{"formula": "α-Al₂O₃", "case": "point defect Mg_Al, lowest formation energy configuration for each q", "xc": "HSE", "remark": "the supercell may bias an open shell's anisotropy; it may have changed its form; not checked against measurements", "transition level above the valence band top at -2% biaxial strain in the (001) plane (+1/0) [eV]": 0.215}
{"formula": "4H-SiC", "case": "point defect S_Si, lowest formation energy configuration for each q", "xc": "HSE", "remark": "the same atoms are lower as another defect; a charge isn't stable at this strain; not checked against measurements", "transition level above the valence band top at -2% biaxial strain in the (001) plane (+2/+1) [eV]": 2.290}
{"formula": "HfO₂", "sg": "Pca2₁, No. 29", "case": "Hᵢ–F_O pair, lowest formation energy configuration for each q", "xc": "HSE", "remark": "it may have changed its form; not checked against measurements", "transition level above the valence band top at -2% biaxial strain in the (001) plane (0/-2) [eV]": 5.368}
{"formula": "HfSiO₄", "sg": "I4₁/amd, No. 141", "case": "point defect Si_Hf, lowest formation energy configuration for each q", "xc": "HSE", "remark": "the supercell may bias an open shell's anisotropy; it may have changed its form; a charge isn't stable at this strain; not checked against measurements", "transition level above the valence band top at -2% biaxial strain in the (001) plane (-1/-2) [eV]": 5.810}
{"formula": "AlN", "case": "point defect Pd_Al, lowest formation energy configuration for each q", "xc": "HSE", "remark": "it may have changed its form; not checked against measurements", "transition level above the valence band top at -2% biaxial strain in the (001) plane (0/-1) [eV]": 2.714}
{"formula": "wurtzite ZnO", "sg": "P63mc", "case": "C on O's site, in its lowest form at each charge", "xc": "HSE", "remark": "it may have changed its form; not checked against measurements", "transition level above the valence band top at -2% biaxial strain in the (001) plane (0/-1) [eV]": 2.257}
{"formula": "wurtzite GaN", "sg": "P63mc", "case": "interstitial Ga, in its lowest form at each charge", "xc": "HSE", "remark": "a charge isn't stable at this strain; not checked against measurements", "transition level above the valence band top at -2% biaxial strain in the (001) plane (+2/+1) [eV]": 1.709}
{"formula": "β-Ga2O3", "sg": "C2/m", "case": "Na on Ga's site, in its lowest form at each charge", "xc": "HSE", "remark": "the supercell may bias an open shell's anisotropy; a charge isn't stable at this strain; not checked against measurements", "transition level above the valence band top at -2% biaxial strain in the (001) plane (-1/-2) [eV]": 1.404, "transition level above the valence band top at -1% strain under uniaxial stress along [100] (-1/-2) [eV]": 1.413}
{"formula": "anatase TiO₂", "case": "point defect Mn_Ti, lowest formation energy configuration for each q", "xc": "HSE", "remark": "the supercell may bias an open shell's anisotropy; a doubtful electronic state; it may have changed its form; not checked against measurements", "transition level above the valence band top at -2% biaxial strain in the (001) plane (0/-1) [eV]": 2.491}
{"formula": "β-Si₃N₄", "case": "point defect Y_Si, lowest formation energy configuration for each q", "xc": "HSE", "remark": "the supercell may bias an open shell's anisotropy; a charge isn't stable at this strain; not checked against measurements", "transition level above the valence band top at -2% biaxial strain in the (001) plane (0/-1) [eV]": 0.539}
{"formula": "baddeleyite (ZrO₂)", "case": "Hᵢ–Mg_Zr pair, lowest formation energy configuration for each q", "xc": "HSE", "remark": "the pair may not be bound; it may have changed its form; not checked against measurements", "transition level above the valence band top at -2% biaxial strain in the (001) plane (-1/-3) [eV]": 4.742}
{"formula": "InGaZnO₄", "sg": "P2/m, No. 10", "case": "Zn_Ga–Li_Zn pair, ordered cation sublattice, most stable configuration taken separately for each charge state", "xc": "HSE", "remark": "the supercell may bias an open shell's anisotropy; its two charges lie on unlike sites or axes; it may have changed its form; not checked against measurements", "transition level above the valence band top at -2% biaxial strain in the (001) plane (+1/0) [eV]": 0.272}